[r2SCAN] X2 phase Y2SiO5, for T = 600 K: lattice thermal conductivity along the a axis = 2.2 W/m·K, b-axis lattice thermal conductivity = 2.2 W/m·K, lattice thermal conductivity along the c axis = 2.1 W/m·K